DFT results

At the optB88-vdW level, Mg2CdCu3O6 (P3m1) shows a D(E) averaged from about 0.4 eV below to about 0.4 eV above EF of 0.570 states/eV per atom, a spin polarisation near the Fermi level of -24.90 % and a maximum atom-resolved spin moment of 0.553 Bohr magnetons.
At the DFT (PBE) level, MoTaS4 (P-6m2) (at the lattice parameters of MoReS4) shows a D(E) averaged from about 0.2 eV below to about 0.2 eV above EF of 0.384 states/eV per atom.
At the DFT (PBEsol) level, a 2D slab of SbAsSeTe2 (at the lattice parameters of SbScSeTe2) shows a theoretical band gap Eg of 0.6 eV.
At the DFT (PBEsol) level, Na2HCl (R-3m) shows a formation energy per atom of -1.0 eV per atom.
At the PET-OMAD-S (machine-learned potential) level, WSi2 (tungsten silicide) (Fm-3m) shows an energy relative to the P6222 phase of 763.0 meV/atom.
At the WC level, SrCaHf2O6 (Pmm2) shows an effective mass of electrons of 0.73 m0.
At the r2SCAN meta-GGA level, CuV4O11 (Cm) shows a total magnetic moment per atom of 0.1 Bohr magnetons per atom.
At the revPBE level, HfGeN2 (P4/mmm) shows a V/N of 12 Å3/atom.